Calculated properties

Crystal, Functional, Remark, Result
interface of Zn0.75Cd0.25Se0.625Te0.375 with Hg0.375Zn0.625Se0.4375Te0.5625 (substrate: CdS0.5625Te0.4375(001)), HSE06 + SOC, -, CBO (Hg0.375Zn0.625Se0.4375Te0.5625 relative to Zn0.75Cd0.25Se0.625Te0.375) -0.387 eV; VBO (Zn0.75Cd0.25Se0.625Te0.375 relative to Hg0.375Zn0.625Se0.4375Te0.5625) -0.198 eV; calculated band gap of Zn0.75Cd0.25Se0.625Te0.375 1.426 eV; calculated band gap of Hg0.375Zn0.625Se0.4375Te0.5625 0.841 eV
interface of AlAsSb (Sb fraction 0.9375) with InAlAs (In fraction 0.875) (substrate: GaSb(001)), HSE06 + SOC, -, CBO (In0.875Al0.125As relative to AlAs0.0625Sb0.9375) -1.242 eV; VBO (AlAs0.0625Sb0.9375 relative to In0.875Al0.125As) 0.189 eV; calculated band gap of AlAs0.0625Sb0.9375 1.502 eV; calculated band gap of In0.875Al0.125As 0.448 eV
Ba0.5Ca0.5ZrO3/SrZr0.25Ti0.75O3 on NdScO3(001), a dielectric-dependent hybrid + SOC, this method failed a lab check: barrier for electrons, CBO (SrZr0.25Ti0.75O3 relative to Ba0.5Ca0.5ZrO3) -1.243 eV
interface of BaTiO3 with NaTa0.75Nb0.25O3 (substrate: BaTiO3(001)), a dielectric-dependent hybrid + SOC, this method failed a lab check: barrier for electrons, CBO (NaTa0.75Nb0.25O3 relative to BaTiO3) 0.164 eV
LaAl0.5Lu0.5O3/NaTaO3 on SrTiO3(001), a dielectric-dependent hybrid + SOC, this method failed a lab check: barrier for electrons, CBO (NaTaO3 relative to LaAl0.5Lu0.5O3) -2.617 eV
InAs/AlAs0.4375Sb0.5625 on GaSb(001), HSE06 + SOC, -, CBO (AlAs0.4375Sb0.5625 relative to InAs) 1.089 eV; VBO (InAs relative to AlAs0.4375Sb0.5625) -0.049 eV; calculated band gap of InAs 0.263 eV; calculated band gap of AlAs0.4375Sb0.5625 1.303 eV
K0.5Ag0.5NbO3/KTaO3 on KTaO3(001), a dielectric-dependent hybrid + SOC, this method failed a lab check: barrier for electrons, CBO (KTaO3 relative to K0.5Ag0.5NbO3) 0.600 eV
interface of InGaSb (In fraction 0.125) with In0.5Al0.5As0.4375Sb0.5625 (substrate: InP0.75Sb0.25(001)), HSE06 + SOC, -, CBO (In0.5Al0.5As0.4375Sb0.5625 relative to In0.125Ga0.875Sb) 0.040 eV; VBO (In0.125Ga0.875Sb relative to In0.5Al0.5As0.4375Sb0.5625) 0.492 eV; calculated band gap of In0.125Ga0.875Sb 0.488 eV; calculated band gap of In0.5Al0.5As0.4375Sb0.5625 1.019 eV